Crystal	Symmetry	System	Theory	Remark	Result
VW₂GeSi₅	No. 42	(010)-oriented surface, film thickness 6.8 Å	PBEsol	-	average DOS within approximately ±0.2 eV of the Fermi level 0.691 states/eV per atom
ilmenite-type zinc metatitanate	No. 148	rhodium incorporated on the titanium sublattice, substitution level 1/8	BEEF-vdW	doubtful: it includes the strain energy of another functional's geometry	substitutional energy 7.75 eV
V₇Al	No. 166	-	PBEsol	-	average DOS within approximately ±0.4 eV of the Fermi level 1.316 states/eV per atom
CaY₂ZrO₆	No. 146	titanium incorporated on the yttrium sublattice (site 2 of 2), substitution level 1/8	r2SCAN+D3(BJ)	-	substitutional energy 2.71 eV
Pt₄Pd₄Bi	No. 139	(100)-oriented surface, film thickness 16.9 Å	HISS	-	vacuum work function 4.94 eV
Y3RuAl3Sn2	P-62m	(10-10) surface, 18.6 Å film	HSE03	-	calculated energy gap 0.00 eV
Nb8Ir	Fmmm	neutral Nb-on-Ir antisite, 36-atom cell	r2SCAN	-	average outward movement of the atoms coordinating the defect site 0.032 angstrom; maximum host-atom displacement 0.039 angstrom
TiNbMo	P3m1	(11-20) surface, 11.2 Å film	HSE06	-	calculated energy gap 0.00 eV
NbTi₅Si₆	No. 71	germanium incorporated on the silicon sublattice (site 1 of 3), substitution level 1/12	SOGGA	-	average DOS within approximately ±0.4 eV of the Fermi level 0.616 states/eV per atom
Ba₃SSe₂	No. 164	-	CAM-B3LYP	-	calculated largest gap near EF 5.779 eV; calculated gap between the highest occupied and lowest unoccupied levels 5.779 eV
Cd₅ZnS₃Se₃	No. 8	neutral vacant cadmium site (site 4 of 5), 24 atoms per supercell	vdW-DF2	doubtful: the moment doesn't fit the electron count, so bands are partly filled on this k-mesh	net μ_spin per cell 1.266 μB; largest on-site spin moment 0.155 μB
TiPdGe	No. 157	tantalum incorporated on the titanium sublattice, substitution level 1/9	HSE06	-	average DOS within approximately ±0.4 eV of the Fermi level 0.341 states/eV per atom